Simulation summary

According to DFT-r2SCAN, a (031) slab of YPdGe in Imm2 (top layer Y₃PdGe, then Pd) has a work function φ of 3.23 eV. According to DFT-r2SCAN, a (101) slab of CaC2-type yttrium dicarbide (top layer a half-occupied layer of Y, then C) has a work function φ of 2.41 eV. According to r²SCAN+rVV10, the (0001) surface of Tb5Sb3 in P63/mcm (ending in half a plane of Tb over Tb3Sb3) has a work function φ of 2.79 eV. According to DFT-r2SCAN, a (10-10) slab of ThAuSi in P-6m2 (top layer a half-occupied layer of Au, then Si) has a work function φ of 4.41 eV. According to DFT-r2SCAN, a (111) slab of delta-NiIn in Pm-3m (top layer In, then Ni) has a work function φ of 4.45 eV. At the DFT-r2SCAN level, the (10-11) surface of TaWIr6 in P-6m2 (ending in 2 Ir over TaIr) shows a work function φ of 4.77 eV. According to DFT-r2SCAN, a (111) slab of SrIn in Fdd2 (top layer a half-occupied layer of In, then Sr) has a work function φ of 3.12 eV. At the DFT-r2SCAN level, a (010) slab of Mn₅Ge₂ in Ibam (top layer a half-occupied layer of Mn, then Mn and Ge) shows a work function φ of 4.12 eV.